r2SCAN+rVV10 run on hexagonal InGaO3 (space group P63/mmc, #194), substitutional Te impurity at the Ga site (Te_Ga), doped with 12.5% tellurium (remark: doubtful: the moment doesn't fit the electron count, so bands are partly filled on this k-mesh) finished: net spin moment of the cell = 0.654 μB, largest spin moment on one atom = 0.113 μB
r2SCAN+D3(BJ)-ATM run on CsTaP2O8 (space group C2/m, #12), neutral Cs vacancy (V_Cs), supercell of 48 atoms (remark: doubtful) finished: net spin moment of the cell = 1 μB
HSE06 hybrid DFT run on Mg4HfSnO8 (space group F-43m, #216), substitutional In impurity at the Sn site (In_Sn), 1 out of 4 finished: net spin moment of the cell = 1 μB
DFT (PBEsol) run on BaPbHf2O6 (space group Amm2, #38), substitutional In impurity at the Hf site (In_Hf), 1 out of 6 (remark: doubtful: the moment doesn't fit the electron count, so bands are partly filled on this k-mesh) finished: net spin moment of the cell = 0.808 μB, largest spin moment on one atom = 0.068 μB